DFT results

DFT-r2SCAN gives wurtzite Zn0.67Mg0.33O with Ga on 8.33% of the cation sites and compensating vacancies on 4.17% of the cation sites (stress-free, one quasi-random Zn26Mg16Ga4O48 cell) (remark: the same calculation in r2SCAN+rVV10 missed its lab check) an optical dielectric constant normal to the c-axis of 3.55 and an optical dielectric constant along the c-axis of 3.61.